DFT results

TaW3 (Fm-3m), neutral W vacancy, site 8c at 0.25 0.25 0.25, W-rich by r2SCAN meta-GGA -> defect formation energy (no ionic relaxation) 4.19 eV, ΔM<sub>tot</sub> 0.0 Bohr magnetons
Mo<sub>0.25</sub>W<sub>0.75</sub>Se<sub>2</sub> (P6<sub>3</sub>/mmc, #194), random solid solution by HSE06 hybrid DFT -> calculated band gap with SOC 1.42 eV, calculated E<sub>g</sub>^dir 1.89 eV, calculated bandgap bowing coefficient b 0.02 eV